Simulation summary

According to r²SCAN, monoclinic HfZr₃Co₄Zn₄ (#8) has a crystal density of 8.718 g/cm³, a mean nearest-neighbour (NN) spacing of 2.558 Å, a unit-cell edge length a of 7.992 Å, a unit-cell edge length b of 10.16 Å, a c-axis lattice parameter of 4.881 Å and a conventional-cell β of 114.1 degrees.

According to AM05, a neutral Ta-on-Hf antisite in Hf2TaNb3C6 (P-3m1) (36-atom cell) has a DOS near E_F (about ±0.4 eV) of 0.318 states/eV per atom.

At the r²SCAN level, a neutral vacant Cu site (Va_Cu) (next to 4 Cu and 8 Pt) in triclinic Pt₂Cu (#2) (supercell of 36 atoms, under platinum-rich conditions) shows a formation energy E_f of 0.81 eV.

According to BEEF-vdW, Heusler HfPd2Sn (Fm-3m) has a volume of 18.2 A^3/atom.